Formula; Space group; System; Method; Result
Al3ZnBa; I4mm; -; HSE06; "near-Fermi-level density of states (DOS, window half-width ≈ 0.2 eV) 0.245 states/eV per atom; Voigt–Reuss–Hill shear modulus 43.00 GPa; Hill-averaged Young's modulus 101.7 GPa; C11 103.4 GPa; C12 15.07 GPa; C13 38.24 GPa"
Mo6NbV; Amm2; -; AM05; near-Fermi-level density of states (DOS, window half-width ≈ 0.2 eV) 0.532 states/eV per atom
ZrNi4Sn; F-43m; on the lattice of ZrNi4Zn; LDA; near-Fermi-level density of states (DOS, window half-width ≈ 0.2 eV) 0.858 states/eV per atom
Al3NiCuIrZr3; P-6; -; WC; near-Fermi-level density of states (DOS, window half-width ≈ 0.2 eV) 0.378 states/eV per atom
Ta2GeC; R3m; -; mBEEF; "near-Fermi-level density of states (DOS, window half-width ≈ 0.2 eV) 0.299 states/eV per atom; average vF 6.249 10⁵ m/s"
CMo2; P-3m1; under biaxial strain of +0.75% in the (10-10) plane; mBEEF; "near-Fermi-level density of states (DOS, window half-width ≈ 0.2 eV) 0.461 states/eV per atom; average vF 6.529 10⁵ m/s; energy difference ΔE with respect to the unstrained lattice 2.292 meV/atom; average of the two in-plane principal stresses (tension taken as positive) 4.161 GPa"
GaCu2Zr; Fm-3m; -; HISS+SOC; "near-Fermi-level density of states (DOS, window half-width ≈ 0.2 eV) 0.222 states/eV per atom; average vF 9.899 10⁵ m/s"
epsilon-TaN; P-62m; P = 4 GPa; r2SCAN+SOC; near-Fermi-level density of states (DOS, window half-width ≈ 0.2 eV) 0.086 states/eV per atom
CuWHf; P4/nmm; -; HSE06; "near-Fermi-level density of states (DOS, window half-width ≈ 0.2 eV) 0.355 states/eV per atom; Voigt–Reuss–Hill shear modulus 85.97 GPa; Hill-averaged Young's modulus 222.2 GPa; C11 302.3 GPa; C12 128.6 GPa; C13 115.5 GPa"
Nb5Hf2; R-3m; -; r2SCAN; near-Fermi-level density of states (DOS, window half-width ≈ 0.2 eV) 1.394 states/eV per atom
MgSi5; P-6m2; -; r2SCAN+rVV10; near-Fermi-level density of states (DOS, window half-width ≈ 0.2 eV) 0.368 states/eV per atom
MoZr2TiN4; Pmm2; -; vdW-DF2; near-Fermi-level density of states (DOS, window half-width ≈ 0.2 eV) 0.448 states/eV per atom
In2Ni3W; P4/mmm; using the WNi3Mg2 cell parameters; WC+SOC; near-Fermi-level density of states (DOS, window half-width ≈ 0.2 eV) 0.652 states/eV per atom
Zr4In2BC; P-3m1; -; r2SCAN; near-Fermi-level density of states (DOS, window half-width ≈ 0.2 eV) 0.421 states/eV per atom
NbZrN2; P4/mmm; [110]–[001] shear strain: +2.25%; WC; "near-Fermi-level density of states (DOS, window half-width ≈ 0.2 eV) 0.452 states/eV per atom; average vF 8.228 10⁵ m/s"
Al2AuPdTa2; C2/m; -; HSE06; near-Fermi-level density of states (DOS, window half-width ≈ 0.2 eV) 0.420 states/eV per atom